{"compound": "Zr3Te", "space_group": "I-4", "system": "(101) surface", "method": "r2SCAN", "surface energy per unit area [J m-2]": 1.27}